Calculated properties

According to HSE06 on r2SCAN geometries, an O atom (bonded to 2 In and 1 Zn; to 2 In and 2 Zn without the defect; 2.71 Å from the defect) at interstitial H (charge -1; as a hydroxyl; nearest metals Ga at 2.4 Å, Zn at 2.5 Å, Ga at 2.6 Å, Zn at 2.6 Å and Zn at 3.0 Å) in low-density amorphous InGaZnO4 (5.24 g/cm³) (remark: such values missed their lab check; a learned potential made the glass; metals trap two of the electrons, and in HSE06 such forms are almost never as stable as charge +1; includes a lasting rearrangement of the glass) has an oxygen-17 quadrupolar coupling C_Q of 4.17 MHz. According to DFT-r2SCAN, an O atom (bonded to 4 In; to 3 In without the defect; 2.95 Å from the defect) at interstitial H (charge -1; as a hydroxyl; nearest metals In at 2.4 Å, In at 2.6 Å, In at 2.6 Å, Ga at 2.7 Å and In at 3.0 Å) in amorphous In-Ga-Zn-O (In:Ga:Zn = 5:1:3) (remark: not checked against measurements; a learned potential made the glass; the structure isn't a minimum in HSE06; it may ionize in a larger cell; metals trap two of the electrons, and in HSE06 such forms are almost never as stable as charge +1; without the cell's charged background, about 0.2 eV higher per unit of positive charge; with the core hole its sign may differ) has an initial-state O 1s core-level shift (CLS) from the mean O binding energy in the defect-free film of -0.27 eV and a defect-induced initial-state shift in the O 1s binding energy of the same atom of -0.01 eV.